Computed values

- Pd3InSb8 (space group R-3): r2SCAN+rVV10 incompressibility 85 GPa
- Rb2CaCdSb2 (space group Ibam): r2SCAN+rVV10 a-axis hole mass mh,a 1.1 m0, effective hole mass along the crystallographic c axis 1.3 m0, effective mass of holes in the b direction 6.3 m0